[vdW-DF-cx] MgRuCoSi (F-43m), (110) surface, 8.2 Å film: average DOS within approximately ±0.2 eV of the Fermi level = 0.977 states/eV per atom
[DFT-PBEsol] TiPt3 (I4/mmm), (100) surface, 7.8 Å film: average DOS within approximately ±0.2 eV of the Fermi level = 0.866 states/eV per atom
[DFT-r2SCAN] Bi₂Sn₂Ca (No. 63), (001) facet, 4.6 Å thick film: average DOS within approximately ±0.2 eV of the Fermi level = 0.384 states/eV per atom
[DFT-PBEsol] Al₈Nb₃ (No. 12), (100) facet, 13.8 Å thick film: average DOS within approximately ±0.2 eV of the Fermi level = 0.395 states/eV per atom
[optB88-vdW] Ir₂Ti₃Ge₃ (No. 189), (101̄0) facet, 12.2 Å thick film: average DOS within approximately ±0.2 eV of the Fermi level = 0.872 states/eV per atom
[BEEF-vdW] Al₄Ni₂NbTa (No. 8), (010) facet, 7.5 Å thick film: average DOS within approximately ±0.2 eV of the Fermi level = 0.752 states/eV per atom
[SCAN+rVV10] TaHf₂Se₄Te₂ (No. 12), 2D slab, 1 ML: average DOS within approximately ±0.2 eV of the Fermi level = 0.363 states/eV per atom
[HSE03] Ag9Cu (P4/mmm), (101) surface, 11.3 Å film: average DOS within approximately ±0.2 eV of the Fermi level = 0.247 states/eV per atom